Calculated properties

L10 PdZn in No. 123 | r2SCAN + Boltzmann transport (remark: this method missed its lab check) | electron mean free path λ along a at 295 K, from the ρλ product and the phonon-limited resistivity: 29.7 nm | λc at 295 K, electron mean free path from (ρλ)_c/ρph,c: 27.7 nm | a-axis electron mean free path at 295 K (current-weighted average): 32.4 nm | λe along c (current-weighted, T = 295 K): 30.4 nm
NbAu₂ in No. 191 | r2SCAN+SOC + Boltzmann transport (remark: the same calculation in r2SCAN missed its lab check; the phonons aren't converged; the lattice has imaginary phonons at 295 K in one or more functionals) | electron mean free path λ along a at 295 K, from the ρλ product and the phonon-limited resistivity: 11.5 nm | λc at 295 K, electron mean free path from (ρλ)_c/ρph,c: 4.63 nm | a-axis electron mean free path at 295 K (current-weighted average): 11.8 nm | λe along c (current-weighted, T = 295 K): 8.50 nm
Ru2Al3 in I4/mmm | PBEsol + Boltzmann transport (remark: the same calculation in r2SCAN missed its lab check) | electron mean free path λ along a at 295 K, from the ρλ product and the phonon-limited resistivity: 20.8 nm | λc at 295 K, electron mean free path from (ρλ)_c/ρph,c: 14.0 nm | a-axis electron mean free path at 295 K (current-weighted average): 26.1 nm | λe along c (current-weighted, T = 295 K): 14.3 nm
CaCu5-type LaCu₅ in No. 191 | r2SCAN + Boltzmann transport (remark: this method missed its lab check; the phonons aren't converged) | electron mean free path λ along a at 295 K, from the ρλ product and the phonon-limited resistivity: 4.13 nm | λc at 295 K, electron mean free path from (ρλ)_c/ρph,c: 4.43 nm | a-axis electron mean free path at 295 K (current-weighted average): 5.02 nm | λe along c (current-weighted, T = 295 K): 4.95 nm
ZrCo₂Si₂ in No. 139 | r2SCAN+SOC + Boltzmann transport (remark: the same calculation in r2SCAN missed its lab check) | electron mean free path λ along a at 295 K, from the ρλ product and the phonon-limited resistivity: 9.62 nm | λc at 295 K, electron mean free path from (ρλ)_c/ρph,c: 11.6 nm | a-axis electron mean free path at 295 K (current-weighted average): 11.0 nm | λe along c (current-weighted, T = 295 K): 12.2 nm
Mg₂Ni₃Si Laves phase | PBEsol + Boltzmann transport (remark: the same calculation in r2SCAN missed its lab check) | electron mean free path λ along a at 295 K, from the ρλ product and the phonon-limited resistivity: 11.8 nm | λc at 295 K, electron mean free path from (ρλ)_c/ρph,c: 13.0 nm | a-axis electron mean free path at 295 K (current-weighted average): 14.3 nm | λe along c (current-weighted, T = 295 K): 14.5 nm
AuCu3-type YIn3 in Pm-3m | r2SCAN + Boltzmann transport (remark: this method missed its lab check) | EMFP at 295 K (ρλ product / phonon-limited resistivity): 8.42 nm | electronic mean free path at 295 K, weighted by contribution to the current: 9.40 nm
LuOs₂Si₂ in No. 139 | r2SCAN + Boltzmann transport (remark: this method missed its lab check) | electron mean free path λ along a at 295 K, from the ρλ product and the phonon-limited resistivity: 6.23 nm | λc at 295 K, electron mean free path from (ρλ)_c/ρph,c: 5.56 nm | a-axis electron mean free path at 295 K (current-weighted average): 6.84 nm | λe along c (current-weighted, T = 295 K): 5.92 nm
CsCl-type PdIn | r2SCAN+SOC + Boltzmann transport (remark: the same calculation in r2SCAN missed its lab check) | EMFP at 295 K (ρλ product / phonon-limited resistivity): 8.66 nm | electronic mean free path at 295 K, weighted by contribution to the current: 9.73 nm
anti-NiAs-type rhodium monoboride | r2SCAN+SOC + Boltzmann transport (remark: the same calculation in r2SCAN missed its lab check) | electron mean free path λ along a at 295 K, from the ρλ product and the phonon-limited resistivity: 26.3 nm | λc at 295 K, electron mean free path from (ρλ)_c/ρph,c: 23.1 nm | a-axis electron mean free path at 295 K (current-weighted average): 27.7 nm | λe along c (current-weighted, T = 295 K): 24.0 nm
CaCu₂Ge₂ in No. 139 | RPBE + Boltzmann transport (remark: the same calculation in r2SCAN missed its lab check) | electron mean free path λ along a at 295 K, from the ρλ product and the phonon-limited resistivity: 10.8 nm | λc at 295 K, electron mean free path from (ρλ)_c/ρph,c: 12.6 nm | a-axis electron mean free path at 295 K (current-weighted average): 11.4 nm | λe along c (current-weighted, T = 295 K): 12.7 nm
Nb₂AlC MAX phase | r2SCAN+SOC + Boltzmann transport (remark: the same calculation in r2SCAN missed its lab check) | electron mean free path λ along a at 295 K, from the ρλ product and the phonon-limited resistivity: 8.22 nm | λc at 295 K, electron mean free path from (ρλ)_c/ρph,c: 6.92 nm | a-axis electron mean free path at 295 K (current-weighted average): 9.27 nm | λe along c (current-weighted, T = 295 K): 7.59 nm
Li₂AuIn in No. 216 | PBEsol + Boltzmann transport (remark: the same calculation in r2SCAN missed its lab check) | EMFP at 295 K (ρλ product / phonon-limited resistivity): 11.1 nm | electronic mean free path at 295 K, weighted by contribution to the current: 11.6 nm
RuSb in No. 62 | RPBE + Boltzmann transport (remark: the same calculation in r2SCAN missed its lab check; the mean free path is too short for Boltzmann transport to be reliable) | electron mean free path λ along a at 295 K, from the ρλ product and the phonon-limited resistivity: 1.34 nm | electron mean free path λ along b at 295 K, from the ρλ product and the phonon-limited resistivity: 2.23 nm | λc at 295 K, electron mean free path from (ρλ)_c/ρph,c: 1.67 nm | a-axis electron mean free path at 295 K (current-weighted average): 1.66 nm | current-weighted electron mean free path along the b axis at 295 K: 2.65 nm | λe along c (current-weighted, T = 295 K): 1.96 nm
ZrP in Fm-3m | r2SCAN + Boltzmann transport (remark: this method missed its lab check; the mean free path is too short for Boltzmann transport to be reliable) | EMFP at 295 K (ρλ product / phonon-limited resistivity): 3.43 nm | electronic mean free path at 295 K, weighted by contribution to the current: 3.67 nm
Pt₂Al₃ in No. 164 | r2SCAN+SOC + Boltzmann transport (remark: the same calculation in r2SCAN missed its lab check) | electron mean free path λ along a at 295 K, from the ρλ product and the phonon-limited resistivity: 26.4 nm | λc at 295 K, electron mean free path from (ρλ)_c/ρph,c: 27.8 nm | a-axis electron mean free path at 295 K (current-weighted average): 27.4 nm | λe along c (current-weighted, T = 295 K): 28.9 nm